LaInSe₂ [R3m]; PET-OMat-S (machine-learned potential); stiffness matrix element C44 10.51 GPa; ν (Hill average) 0.315; longitudinal sound speed in the polycrystalline material 3.033 km/s; transverse elastic wave velocity in the polycrystal 1.575 km/s; θD from the mean sound velocity 164.4 K
AgGa₃As₂Se₂ [P4̄m2], in the AgAl₃As₂Se₂ lattice; MS0; theoretical energy band gap 0.3 eV
BeCu2SnSe3S [P1]; DFT (PBEsol); cell volume per atom 20 Å3/atom
defect chalcopyrite HgAl₂Te₄; PET-OMAD-S (machine-learned potential); bulk elastic modulus 29 GPa
KCuH₂ [I4̄2d]; DFT (PBEsol); bulk elastic modulus 35 GPa
lithium hexachlorohafnate (Li₂HfCl₆) [P3̄1m]; r²SCAN+D3(BJ); cell volume per atom 22 Å3/atom
ordered Hg₀.₅Zn₀.₅S [I4̄2d]; Stillinger-Weber (force field); cell volume per atom 22 Å3/atom
SnSTe [C2/m], -1.6% biaxial strain in the (100) plane; r2SCAN meta-GGA; N(E) within ~0.2 eV of EF 0.172 states/eV per atom
HfTaIn4 [P4/mmm], +2% biaxial strain in the (001) plane; HSE06 hybrid DFT; N(E) within ~0.2 eV of EF 0.447 states/eV per atom; strain energy per atom 8.665 meV atom⁻¹; average in-plane normal stress (+ tensile, − compressive) 2.927 GPa
Cu₂CdSiSSe₃ [Cm]; r2SCAN meta-GGA (remark: without LO-TO splitting); highest phonon wavenumber at q = 0 (without LO–TO splitting) 461 1/cm
Y2In3Ga3N8 [P3m1]; PET-MAD-S 1.6 (machine-learned potential); enthalpy of formation -0.6 eV per atom
ordered CsVTe₀.₅S₀.₅Se₂ [P1]; MACE-MPA-0 (machine-learned potential); transverse elastic wave velocity in the polycrystal 1.059 km/s; θD from the mean sound velocity 108.9 K
Co₃In₂B₂ [Cmmm]; DFT (PBEsol); net spin moment 0.0 μB/atom
ordered Al₀.₆Ga₀.₄Sb₀.₄As₀.₆ [Cm], +0.5% (001) biaxial strain; HISS; theoretical Eg (direct) 1.918 eV; strain energy per atom 0.533 meV atom⁻¹; average in-plane normal stress (+ tensile, − compressive) 0.679 GPa
gamma-caesium lead triiodide [Pnma], -1% (001) biaxial strain; DD-RSH-CAM; theoretical Eg (direct) 3.866 eV
Cu₄TiTe₃S [Cm]; r2SCAN meta-GGA; CBM effective mass 0.74 m_0